Computed values

When Sr₂RhPdBi₄ (Amm2, no. 38) is calculated with r2SCAN+rVV10, the σ_abs/V for a small spherical nanoparticle in water at λ = 400–700 nm is 21 μm²/μm³ and the σ_abs/V for a small spherical nanoparticle in water at λ = 700–1350 nm is 6.9 μm²/μm³.

When Ca2Ni2Sn (C2/c) is calculated with DFT-r2SCAN, the σ_abs/V for a small spherical nanoparticle in water at λ = 400–700 nm is 23 μm²/μm³ and the σ_abs/V for a small spherical nanoparticle in water at λ = 700–1350 nm is 5.9 μm²/μm³.

When Y₃Ni₂Zn₉ (Immm, no. 71) is calculated with DFT-r2SCAN, the σ_abs/V for a small spherical nanoparticle in water at λ = 400–700 nm is 22 μm²/μm³ and the σ_abs/V for a small spherical nanoparticle in water at λ = 700–1350 nm is 4.4 μm²/μm³.

We ran DFT-r2SCAN on AuTl₂ (I4/mcm, no. 140) and found that its σ_abs/V for a small spherical nanoparticle in water at λ = 400–700 nm is 14 μm²/μm³ and its σ_abs/V for a small spherical nanoparticle in water at λ = 700–1350 nm is 3.3 μm²/μm³.

When Dy4CrGa12 (Im-3m) is calculated with DFT-r2SCAN, the σ_abs/V for a small spherical nanoparticle in water at λ = 400–700 nm is 12 μm²/μm³ and the σ_abs/V for a small spherical nanoparticle in water at λ = 700–1350 nm is 3.8 μm²/μm³.

We ran DFT-r2SCAN on L21 LuCu₂In and found that its σ_abs/V for a small spherical nanoparticle in water at λ = 400–700 nm is 17 μm²/μm³ and its σ_abs/V for a small spherical nanoparticle in water at λ = 700–1350 nm is 6.1 μm²/μm³.

We ran DFT-r2SCAN on ScCuZn2 (Fm-3m) and found that its σ_abs/V for a small spherical nanoparticle in water at λ = 400–700 nm is 21 μm²/μm³ and its σ_abs/V for a small spherical nanoparticle in water at λ = 700–1350 nm is 6.0 μm²/μm³.

When La₅Pb₃As (P6₃/mcm, no. 193) is calculated with DFT-r2SCAN, the σ_abs/V for a small spherical nanoparticle in water at λ = 400–700 nm is 14 μm²/μm³ and the σ_abs/V for a small spherical nanoparticle in water at λ = 700–1350 nm is 5.4 μm²/μm³.

We ran DFT-r2SCAN on HfZr₂Rh₅ (Pbam, no. 55) and found that its σ_abs/V for a small spherical nanoparticle in water at λ = 400–700 nm is 11 μm²/μm³ and its σ_abs/V for a small spherical nanoparticle in water at λ = 700–1350 nm is 3.9 μm²/μm³.

We ran DFT-r2SCAN on SrNiAuSn2 (P4/nmm) and found that its σ_abs/V for a small spherical nanoparticle in water at λ = 400–700 nm is 27 μm²/μm³ and its σ_abs/V for a small spherical nanoparticle in water at λ = 700–1350 nm is 5.6 μm²/μm³.

When Sc6ZnP2S3 (C2/m) is calculated with DFT-r2SCAN, the σ_abs/V for a small spherical nanoparticle in water at λ = 400–700 nm is 23 μm²/μm³ and the σ_abs/V for a small spherical nanoparticle in water at λ = 700–1350 nm is 9.0 μm²/μm³.

When Li₇In₂ (P3̄m1, no. 164) is calculated with DFT-r2SCAN, the σ_abs/V for a small spherical nanoparticle in water at λ = 400–700 nm is 40 μm²/μm³ and the σ_abs/V for a small spherical nanoparticle in water at λ = 700–1350 nm is 3.5 μm²/μm³.

When Sc₂Cu₂Ag (P4/mbm, no. 127) is calculated with DFT-r2SCAN, the σ_abs/V for a small spherical nanoparticle in water at λ = 400–700 nm is 25 μm²/μm³ and the σ_abs/V for a small spherical nanoparticle in water at λ = 700–1350 nm is 5.7 μm²/μm³.

We ran DFT-r2SCAN on Ta5Sb4 (I4/m) and found that its σ_abs/V for a small spherical nanoparticle in water at λ = 400–700 nm is 14 μm²/μm³ and its σ_abs/V for a small spherical nanoparticle in water at λ = 700–1350 nm is 4.8 μm²/μm³.

When Sc₆Ru₅As (Immm, no. 71) is calculated with DFT-r2SCAN, the σ_abs/V for a small spherical nanoparticle in water at λ = 400–700 nm is 14 μm²/μm³ and the σ_abs/V for a small spherical nanoparticle in water at λ = 700–1350 nm is 6.2 μm²/μm³.

When SrNi2RhGa4 (R-3m) is calculated with DFT-r2SCAN, the σ_abs/V for a small spherical nanoparticle in water at λ = 400–700 nm is 23 μm²/μm³ and the σ_abs/V for a small spherical nanoparticle in water at λ = 700–1350 nm is 5.5 μm²/μm³.